First-principles data

Eu2IrGa3 [P63/mmc] by r2SCAN → ρ × λ (worst axis) 27.9 ×10⁻¹⁶ Ω m²
La3RuN [Pnma] by r2SCAN → La-5d N(EF) per eV per La atom 0.56, La-4f N(EF) per eV per La atom 0.049, Ru-4d N(EF) per eV per Ru atom 0.32, N-2p N(EF) per eV per N atom 0.063
Ca8BiAs5 [I-4] by r2SCAN+rVV10 → mean Bader charge on calcium atoms 1.39 e, mean Bader charge on bismuth atoms -1.55 e, mean Bader charge on arsenic atoms -1.91 e
LaYNi [P21/m] by r2SCAN → elastic modulus c11 63.9 GPa, elastic modulus c12 45.7 GPa, elastic modulus c13 20.4 GPa, elastic modulus c22 72.8 GPa, elastic modulus c23 15.3 GPa, elastic modulus c33 55.9 GPa
Mg2Rh2Ge3 [C2/m] by r2SCAN → L* 74, a* value -1, CIELAB yellow-blue coordinate b* 3, C* 3
ZnV3O(PO4)3 [P21] by r2SCAN+U shifted to the HSE06 gap → calculated absorption onset relative to the band gap 0.00 eV, direct absorption onset at α = 10 μm⁻¹ 2.78 eV, 589 nm absorption coefficient due to k-conserving transitions 0.00 per μm, theoretical maximum power conversion efficiency of a 0.5 μm thick solar cell from direct absorption 15.6 %
Sr2CaMgSe4 [P2/m] by r2SCAN+rVV10 → conduction-band effective mass at 14° from [10−1] 0.41 m_e, conduction-band effective mass normal to that direction 0.45 m_e
TiMnSb [Pnma] by r2SCAN → Ti 3d electron count per atom (filled states) 3.0, band center ε_3d − EF of occupied Ti states -1.93 eV, Mn 3d electron count per atom (filled states) 5.8, band center ε_3d − EF of occupied Mn states -2.91 eV, Sb 5s electron count per atom (filled states) 1.6, band center ε_5s − EF of occupied Sb states -10.82 eV
Cs3Na3Bi2 [P3m1] by r2SCAN+rVV10 → VB1–VB2 splitting 0.00 eV
Ni3Mn2Ti(PO4)6 [P1] by r2SCAN+U → Ni 3d electron count per atom (filled states) 8.1, occupied Ni 3d band centre relative to the VBM -2.44 eV, Mn 3d electron count per atom (filled states) 4.9, occupied Mn 3d band centre relative to the VBM -3.88 eV, Ti 3d electron count per atom (filled states) 1.9, occupied Ti 3d band centre relative to the VBM -4.44 eV
Sc3AlO [P63/mmc] by r2SCAN → minimum Sc–O interatomic distance 2.21 Å, minimum Sc–Al interatomic distance 3.09 Å
Pd5InAs [P4/mmm] by r2SCAN → minimum Pd–As interatomic distance 2.50 Å, minimum Pd–In interatomic distance 2.84 Å